{"compound": "C15 HfMo₂", "method": "r²SCAN", "lattice parameter along the a axis [Å]": 7.545, "measured": "a = 7.56 Å (C15 Cu2Mg type)"}
{"compound": "Hf₈Sn", "space_group": "I4/mmm", "system": "(1 1 0) slab, 13.4 Å thick film", "method": "r2SCAN+SOC", "remark": "doubtful: it includes the strain energy of another functional's geometry", "surface energy γ [J/m²]": 2.12}
{"compound": "GeHfIr", "space_group": "Pnma", "system": "(1 0 0) slab, 6.5 Å thick film", "method": "HSEsol", "remark": "doubtful: it includes the strain energy of another functional's geometry", "surface energy γ [J/m²]": 2.20}
{"compound": "CuPtSc", "space_group": "I4mm", "system": "(1 0 0) slab, 8.4 Å thick film", "method": "GGA-PBEsol", "density of states N(E) averaged over approximately EF ± 0.2 eV [states/eV per atom]": 0.471}
{"compound": "Pt5Al", "space_group": "C2/m", "system": "(110) surface, 10.9 Å film", "method": "HISS", "remark": "doubtful: it includes the strain energy of another functional's geometry", "surface energy γ [J/m²]": 1.98}
{"compound": "AgPdSc", "space_group": "Cmcm", "system": "(0 1 0) slab, 13.7 Å thick film", "method": "LDA", "density of states N(E) averaged over approximately EF ± 0.2 eV [states/eV per atom]": 0.696}
{"compound": "AgLa₂Ni₂", "space_group": "P4/mbm", "system": "(1 0 1) slab, 10.1 Å thick film", "method": "r²SCAN", "average distance from each atom to its closest neighbor [Å]": 2.599, "film thickness (nucleus to nucleus) [Å]": 9.453, "minimum interatomic distance [Å]": 2.369}
{"compound": "AgCo₃Cu₂", "space_group": "P3m1", "system": "(112̄0) slab, 6.4 Å thick film", "method": "r²SCAN", "surface energy γ [J/m²]": 1.65}
{"compound": "GaAlTe3", "space_group": "Cc", "system": "(010) surface, 12.6 Å film", "method": "HSE", "calculated electronic band gap [eV]": 1.32}
{"compound": "C₂SiV₄", "space_group": "Cmcm", "system": "Ge substituting for Si, 1 in every 6 substituted", "method": "r²SCAN", "energy of substitution [eV]": 0.46}
{"compound": "Cu₂MgO₄", "space_group": "Imma", "method": "HSE", "density of states N(E) averaged over approximately EF ± 0.4 eV [states/eV per atom]": 0.078, "spin polarization near the Fermi level [%]": -2.81, "maximum spin magnetic moment on a single atom [μ_B]": 0.771}
{"compound": "NpTe", "space_group": "Pm-3m", "system": "(110) surface, 10.4 Å film", "method": "PBEsol+SOC", "net magnetic moment μ [Bohr magnetons per atom]": 2.21}